Calculated properties

PBEsol predicts that the beryllium thallium aluminum selenide BeTlAlSe<sub>4</sub> (space group #82) has a bulk modulus B<sub>0</sub> of 41 GPa.
PET-OMat-S+D3(BJ) (machine-learned potential) gives Hg<sub>7</sub>Se<sub>5</sub>Te<sub>2</sub> (space group #160) a polycrystalline shear modulus in the Voigt-Reuss-Hill approximation of 12.61 GPa, a Young's modulus E in the Hill approximation of 34.53 GPa, an elastic stiffness constant C<sub>11</sub> of 65.42 GPa, an elastic stiffness constant C<sub>12</sub> of 34.21 GPa, an elastic stiffness constant C<sub>13</sub> of 31.27 GPa and an elastic stiffness constant C<sub>33</sub> of 71.33 GPa.
PBEsol gives GeVCSn (space group #9) (5 GPa) a lowest optical-branch frequency at the BZ center (negative for an imaginary mode) of 53.83 cm-1.
PET-OMat-S (machine-learned potential) gives CsBiS2 (space group R3m) a polycrystalline shear modulus in the Voigt-Reuss-Hill approximation of 18.09 GPa, a Young's modulus E in the Hill approximation of 46.39 GPa, an elastic stiffness constant C<sub>11</sub> of 59.20 GPa, an elastic stiffness constant C<sub>12</sub> of 22.01 GPa, an elastic stiffness constant C<sub>13</sub> of 22.41 GPa and an elastic stiffness constant C<sub>33</sub> of 67.47 GPa.
r²SCAN predicts that ordered Mg<sub>0.25</sub>Cd<sub>0.75</sub>Te (space group #25) (+1.2% [001]/[010] shear strain) has a lowest optical-branch frequency at the BZ center (negative for an imaginary mode) of 33.82 cm-1.
HSE06 predicts that the lanthanum manganese cobalt silicide La<sub>2</sub>MnCoSi<sub>6</sub> (space group #38) ((001) plane strained biaxially by -1.5%) has a cell volume per atom of 16.5 Å3/atom.
PET-OMat-S (machine-learned potential) gives MgRuIrAl intermetallic (space group #216) a longitudinal sound velocity v<sub>l</sub> (polycrystalline) of 5.309 km/s, a transverse acoustic velocity v<sub>T</sub> in polycrystalline form of 2.855 km/s and a Debye temperature from elastic wave velocities of 391.2 K.
PBEsol+SOC predicts that Pd<sub>7</sub>Ag intermetallic (space group #225) (remark: doubtful) has a N(E) within ~0.2 eV of E<sub>F</sub> of 1.550 states/eV per atom.